DFT results

reaction 1/2 Ir(s) + H2O2(g) → 1/2 IrO2(s) + H2O(g)
functional: rev-vdW-DF2
remark: not checked against measurements
reaction energy (electronic): -2.42 eV
Gibbs free energy change at 200 °C for gaseous reactants and products each at 1 bar: -2.28 eV
Gibbs free energy change at 300 °C for gaseous reactants and products each at 1 bar: -2.25 eV
Gibbs free energy change at 400 °C for gaseous reactants and products each at 1 bar: -2.22 eV